LAK ΔSCF on r2SCAN geometries predicts that a Ga atom (neighbours O at 1.90, 1.90, 1.96, 2.00 and 2.01 Å; nearest metal In at 3.12 Å) in amorphous InGaZnO$_4$ (non-defective cell, melt-quench realization 4) (remark: not checked against measurements; a learned potential made the glass) has a ΔE$_B$(Ga 2p) with respect to the pristine-film Ga average of -0.09 eV.